DFT results

| Formula | System | Method | Remark | Result |
|---|---|---|---|---|
| a-SiO2 with an OH site density of 4.1 sites/nm² | reaction OH* + pyrrole → NC4H4* + H2O, supercell area of 1.45 nm² | rev-vdW-DF2//r2SCAN+rVV10 | r2SCAN+rVV10 missed its lab check on barriers; an approximate top, which may be no true saddle; one patch of a glass that a learned potential made; the slab has a lower form | ΔE‡ relative to the separated reactants 0.81 eV |
| clean (0001) facet of Ru | reaction Ru(EtCp)2 → C14H17Ru* + H* (by C-H scission; Ru(EtCp)2 = bis(ethylcyclopentadienyl)ruthenium) at a full inhibitor layer of ethanethiol (bound by EtSH → C2H5S* + ½ H2; 6.3 per nm²), less one molecule per cell,, supercell area of 1.57 nm² | rev-vdW-DF2//r2SCAN+rVV10 | not checked against measurements; an unconfirmed saddle | ΔE‡ relative to the separated reactants 0.76 eV; reaction barrier from the adsorbed state 1.29 eV; TS energy on the inhibited surface relative to that on the uninhibited surface, each at its best site 2.59 eV |